{"compound": "orthorhombic Al16 La2 Pd9", "space_group": "Immm", "method": "r²SCAN", "interband ε2 (0.5 eV)": 74, "interband ε2 (0.75 eV)": 49, "interband ε2 (1 eV)": 34, "interband ε2 (1.25 eV)": 26, "interband ε2 (1.5 eV)": 21, "interband ε2 (2 eV)": 16}